Simulation summary

We ran transition-state theory on r²SCAN+rVV10 with PBEsol's prefactor on a single Rh adatom at a B step (with a triangular microfacet), with Bi in every second site of its edge, of Rh(111) (remark: this method missed its lab check on barriers; the slab's magnetism may be an artefact; the added element's arrangement is assumed) and found that its rate per path of hopping on the terrace (25 °C) is 2.6e+09 s⁻¹, its rate per path of hopping on the terrace (100 °C) is 9.9e+09 s⁻¹ and its rate per path of hopping on the terrace (250 °C) is 4.6e+10 s⁻¹.